First-principles data

According to SevenNet-l3i5 (machine-learned potential), a freestanding sheet of AlGa2In3S6 (remark: doubtful: the cell and its end members may not have kept one structure) has a mixing enthalpy ΔH_mix with respect to InGaS2 and InAlS2 in the same 2D structure of -6.802 meV atom⁻¹.